Computed values

According to a search for hops corrected in HSE06 (with a learned potential, which alone relaxed some or all structures), Ca7Sc2O10 (#12) has a HSE06 migration barrier of interstitial Cu along the lowest-energy path of 3.30 eV. According to HSE06 (on a learned potential's structures, which DFT didn't relax again where its forces were small, with any size correction from that potential's own relaxations, and in HSE06's lattice), vaterite LuBO3 (C2/c) (ion: Cu, by: interstitial, directions: 1) has a HSE06 migration barrier of interstitial Cu along the lowest-energy path of 1.56 eV. At the HSE06 (on a learned potential's structures, which DFT didn't relax again where its forces were small, with any size correction from that potential's own relaxations, and in HSE06's lattice) level, V5O6 (#12) (ion: Cu, by: interstitial, directions: 1) shows a HSE06 migration barrier of interstitial Cu along the lowest-energy path of 3.31 eV. At the a search for hops corrected in HSE06 (with a learned potential, which alone relaxed some or all structures) level, Li10Mg9Ta4O24 (P1) (ion: Cu, by: interstitial, directions: 1) shows a HSE06 migration barrier of interstitial Cu along the lowest-energy path of 3.96 eV. According to HSE06 (on a learned potential's structures, which DFT didn't relax again where its forces were small, with any size correction from that potential's own relaxations, and in HSE06's lattice), Cs2SnO3 (#63) (ion: Cu, by: interstitial, directions: 1) (remark: here with no correction for the supercell's size) has a HSE06 migration barrier of interstitial Cu along the lowest-energy path of 0.93 eV. At the a search for hops corrected in HSE06 (with a learned potential, which alone relaxed some or all structures) level, Sr3Ir2O9 (#167) (remark: here with no correction for the supercell's size) shows a HSE06 migration barrier of interstitial Cu along the lowest-energy path of 0.38 eV. According to a search for hops corrected in HSE06 (with a learned potential, which alone relaxed some or all structures), Mn3V2O8 (#212) (ion: Cu, by: interstitial, directions: 1) has a HSE06 migration barrier of interstitial Cu along the lowest-energy path of 1.56 eV. At the a search for hops corrected in HSE06 (with a learned potential, which alone relaxed some or all structures) level, Ni3V2O8 (R-3m) (ion: Cu, by: interstitial, directions: 1) shows a HSE06 migration barrier of interstitial Cu along the lowest-energy path of 3.11 eV. According to HSE06 (on a learned potential's structures, which DFT didn't relax again where its forces were small, with any size correction from that potential's own relaxations, and in HSE06's lattice), Mg2Ge3O8 (#166) (remark: here with no correction for the supercell's size) has a HSE06 migration barrier of interstitial Cu along the lowest-energy path of 0.85 eV. According to HSE06 (on a learned potential's structures, which DFT didn't relax again where its forces were small, with any size correction from that potential's own relaxations, and in HSE06's lattice), Ca5Pb2O8 (#71) (ion: Cu, by: interstitial, directions: 1) has a HSE06 migration barrier of interstitial Cu along the lowest-energy path of 2.81 eV. At the a search for hops corrected in HSE06 (with a learned potential, which alone relaxed some or all structures) level, LuAlO3 (Pnma) (ion: Cu, by: interstitial, directions: 1) shows a HSE06 migration barrier of interstitial Cu along the lowest-energy path of 0.52 eV. According to HSE06 (on a learned potential's structures, which DFT didn't relax again where its forces were small, with any size correction from that potential's own relaxations, and in HSE06's lattice), Mn2Mo3O8 (P63mc) has a HSE06 migration barrier of interstitial Cu along the lowest-energy path of 0.69 eV. According to HSE06 (on a learned potential's structures, which DFT didn't relax again where its forces were small, with any size correction from that potential's own relaxations, and in HSE06's lattice), Ca9La2O12 (P-3m1) (ion: Cu, by: interstitial, directions: 1) has a HSE06 migration barrier of interstitial Cu along the lowest-energy path of 4.68 eV. According to HSE06 (on a learned potential's structures, which DFT didn't relax again where its forces were small, with any size correction from that potential's own relaxations, and in HSE06's lattice), LiLa2AsO6 (#148) (ion: Cu, by: interstitial, directions: 1) (remark: here with no correction for the supercell's size) has a HSE06 migration barrier of interstitial Cu along the lowest-energy path of 0.73 eV. According to a search for hops corrected in HSE06 (with a learned potential, which alone relaxed some or all structures), SrBe3O4 (#182) (ion: Cu, by: interstitial, directions: 1) has a HSE06 migration barrier of interstitial Cu along the lowest-energy path of 1.34 eV. At the HSE06 (on a learned potential's structures, which DFT didn't relax again where its forces were small, with any size correction from that potential's own relaxations, and in HSE06's lattice) level, Mn2SiO4 olivine shows a HSE06 migration barrier of interstitial Cu along the lowest-energy path of 0.83 eV.